Simulation summary

transition-state theory on rev-vdW-DF2//r²SCAN+rVV10 (no better than guessing on published processes) run on bare Cu(111) surface relative to amorphous SiO2 with 4.1 OH nm⁻², initial uptake of HfCl4 after the inhibitor trimethoxy(propyl)silane (100 Pa; a layer with a one-molecule gap in each cell wherever it stays), precursor supplied at 10 Pa (remark: this method missed its lab check on sticking probabilities; first steps on ideal surfaces, not a film's selectivity; one patch of a glass that a learned potential made; the limits are for a further step that takes 1 s or no time; the slab has a lower form; this approach missed its lab check on selectivity) finished: lower bound on the base-10 logarithm of the uptake rate on Cu(111) relative to SiO2 at 150 °C = -8.7, lower bound on the base-10 logarithm of the uptake rate on Cu(111) relative to SiO2 at 250 °C = -9.8, lower bound on the base-10 logarithm of the uptake rate on Cu(111) relative to SiO2 at 350 °C = -10.1, upper bound on log10 of the uptake-rate ratio, Cu(111) to SiO2, at 150 °C = 0.1, upper bound on log10 of the uptake-rate ratio, Cu(111) to SiO2, at 250 °C = 0.4, upper bound on log10 of the uptake-rate ratio, Cu(111) to SiO2, at 350 °C = 0.9